O vacancy near the amorphous SiO$_{2}$/β-Ga$_{2}$O$_{3}$(010) interface, site 5.3 Å inside β-Ga$_{2}$O$_{3}$, measured from interface 1, coordinated by 3 Ga
functional: DFT (r2SCAN)
remark: one site in one model; a metastable level in HSE06; the same calculation in HSE06 missed its lab check
(+2/+1) CTL referenced to the VBM of β-Ga$_{2}$O$_{3}$: 2.24 eV
(+1/0) CTL referenced to the VBM of β-Ga$_{2}$O$_{3}$: 1.71 eV

N on O's site with added H near the interface of amorphous Al2O3 on β-Ga2O3(-201), 5.9 Å from interface 1 on the β-Ga$_{2}$O$_{3}$ side
functional: HISS
remark: one site in one model; its depth differs with its charge; the same calculation in HSE06 missed its lab check
(+1/0) CTL referenced to the VBM of β-Ga$_{2}$O$_{3}$: 1.91 eV